compound, symmetry, functional, result
ordered In0.5Ga0.5S, I4/mcm, r²SCAN, average DOS within approximately ±0.2 eV of the Fermi level 0.047 states/eV per atom
CaZnMg2O4, Pmm2, r²SCAN+D3(BJ)-ATM, "mean high-frequency relative permittivity 3.654; n_avg (long-wavelength limit, mean over directions) 1.911"
Ag2Pd2Ni, P2/m, WC, average DOS within approximately ±0.4 eV of the Fermi level 0.930 states/eV per atom; spin polarization near the Fermi level -37.01 %; largest on-site spin moment 0.649 μ_B
Ta2TiVC4, Pmm2, PBEsol, ΔH_f -0.18 eV/atom